First-principles data

With r2SCAN, we obtain for tetragonal MgLa2Ni2 [#127] (+2% biaxial strain in the (001) plane) (remark: doubtful) a density of states within about 0.2 eV of the Fermi level of 0.795 states/eV per atom.

With r2SCAN, we obtain for hexagonal CdGa2SnO6 [#187] a density of states within about 0.2 eV of the Fermi level of 0.093 states/eV per atom.

Calculations on B2 MgAg with LAK yield a density of states within about 0.2 eV of the Fermi level of 0.278 states/eV per atom and a mean Fermi velocity of 13.21 10⁵ m/s.

With PBEsol, we obtain for trigonal PbVNAs [#156] a density of states within about 0.2 eV of the Fermi level of 0.492 states/eV per atom, a mean Fermi velocity of 5.898 10⁵ m/s, a spin polarisation near the Fermi level of 15.04 % and a largest spin moment on one atom of 1.356 μB.

Calculations on monoclinic Pd2Ni2AuIn5 [#6] with PBE (remark: doubtful) yield a density of states within about 0.2 eV of the Fermi level of 0.404 states/eV per atom.

Calculations on α-ditantalum carbide [#164] with PBE yield a density of states within about 0.2 eV of the Fermi level of 0.235 states/eV per atom and a mean Fermi velocity of 4.488 10⁵ m/s.

Calculations on WC-type TaC [P-6m2] (at 3 GPa) with PBE yield a density of states within about 0.2 eV of the Fermi level of 0.799 states/eV per atom and a mean Fermi velocity of 3.773 10⁵ m/s.

With WC, we obtain for tetragonal TiNi2AuZn2 [#99] a density of states within about 0.2 eV of the Fermi level of 0.756 states/eV per atom.

With r2SCAN, we obtain for L12 Ni3Pd (no spin) (remark: doubtful: the average over energy may be far from the value at the Fermi level itself, and can even change the other way) a density of states within about 0.2 eV of the Fermi level of 2.701 states/eV per atom.

With PBE, we obtain for rhombohedral V2NbW2C5 [#166] (at 10 GPa) a density of states within about 0.2 eV of the Fermi level of 0.428 states/eV per atom.

With PBE, we obtain for HfWMo2N4 [P2/m] (+4.5% shear strain between [010] and [100]) a density of states within about 0.2 eV of the Fermi level of 0.451 states/eV per atom, an energy relative to the unstrained cell of 9.514 meV/atom and a shear stress of 6.380 GPa.

Calculations on cubic Mg4VN4 [#215] with PBE yield a density of states within about 0.2 eV of the Fermi level of 0.321 states/eV per atom, a spin polarisation near the Fermi level of 99.91 % and a largest spin moment on one atom of 0.818 μB.

With TPSS, we obtain for monoclinic TiNiGeSi [#6] a density of states within about 0.2 eV of the Fermi level of 0.586 states/eV per atom.

Calculations on trigonal PtTe2 (platinum ditelluride) [#164] (+2% uniaxial strain along [0001]) with r²SCAN+D3(BJ) yield a density of states within about 0.2 eV of the Fermi level of 0.389 states/eV per atom, a mean Fermi velocity of 5.455 10⁵ m/s, an energy relative to the unstrained cell of 0.895 meV/atom and a uniaxial stress, positive in tension of 0.606 GPa.

With PBE, we obtain for hexagonal NbMoCo6 [#187] (-3.6% uniaxial strain along [11-20], other dimensions held) (remark: doubtful) a density of states within about 0.2 eV of the Fermi level of 0.870 states/eV per atom and a largest spin moment on one atom of 0.359 μB.

Calculations on MoPt2-type VNi2 with SCAN yield a density of states within about 0.2 eV of the Fermi level of 0.784 states/eV per atom and a mean Fermi velocity of 3.710 10⁵ m/s.

Calculations on C15b MgCu4Sn (at 8 GPa) with PBEsol (remark: doubtful) yield a density of states within about 0.2 eV of the Fermi level of 0.138 states/eV per atom.

With PBEsol, we obtain for rhombohedral Cd2SeTe [#166] a density of states within about 0.2 eV of the Fermi level of 0.297 states/eV per atom and a mean Fermi velocity of 4.485 10⁵ m/s.

Calculations on Cu3Al [P4/mmm] with PBE yield a density of states within about 0.2 eV of the Fermi level of 0.306 states/eV per atom and a mean Fermi velocity of 10.07 10⁵ m/s.

Calculations on orthorhombic Ti2VMoN2 [#44] with LDA yield a density of states within about 0.2 eV of the Fermi level of 0.728 states/eV per atom.

Calculations on rhombohedral Zr3Mo3Si2 [#155] (+2% biaxial strain in the (0001) plane) with revTPSS yield a density of states within about 0.2 eV of the Fermi level of 1.004 states/eV per atom.

With PBEsol, we obtain for orthorhombic YZnSn [#74] a density of states within about 0.2 eV of the Fermi level of 0.557 states/eV per atom.

Calculations on Fe2Ni [I4/mmm] with PW91 yield a density of states within about 0.2 eV of the Fermi level of 0.779 states/eV per atom, a mean Fermi velocity of 3.631 10⁵ m/s, a spin polarisation near the Fermi level of -13.75 % and a largest spin moment on one atom of 2.432 μB.

With LDA (VWN), we obtain for Li2AgP [P63/mmc] (at 4.5 GPa) a density of states within about 0.2 eV of the Fermi level of 0.076 states/eV per atom.

With PBEsol, we obtain for Ag [R-3m] a density of states within about 0.2 eV of the Fermi level of 0.276 states/eV per atom and a mean Fermi velocity of 12.94 10⁵ m/s.

Calculations on hexagonal Pd6GeSi2 [#174] (+3% biaxial strain in the (0001) plane) with PBE+D2 (remark: doubtful: the k-mesh, or the interpolation on it, may be too coarse) yield a density of states within about 0.2 eV of the Fermi level of 0.227 states/eV per atom.

With PBE+D3(BJ), we obtain for CdI2-type platinum(IV) selenide (+2% uniaxial strain along [0001], other dimensions held) a density of states within about 0.2 eV of the Fermi level of 0.237 states/eV per atom, a mean Fermi velocity of 4.484 10⁵ m/s, an energy relative to the unstrained cell of 1.262 meV/atom and a uniaxial stress, positive in tension of 1.069 GPa.

With PBE, we obtain for TiNbSiGe [Pmm2] a density of states within about 0.2 eV of the Fermi level of 0.541 states/eV per atom.

Calculations on orthorhombic HfTa2NbSi4 [#25] with LDA yield a density of states within about 0.2 eV of the Fermi level of 0.441 states/eV per atom.

With LAK, we obtain for cubic niobium(III) nitride (remark: doubtful) a density of states within about 0.2 eV of the Fermi level of 0.451 states/eV per atom.

With PBEsol, we obtain for trigonal Ti2NbN3 [#164] (-1.5% biaxial strain in the (0001) plane, other dimensions held) a density of states within about 0.2 eV of the Fermi level of 0.438 states/eV per atom.

Calculations on cubic LuNi4Sn [#216] (+1.5% biaxial strain in the (001) plane, other dimensions held) with PW91 yield a density of states within about 0.2 eV of the Fermi level of 0.915 states/eV per atom.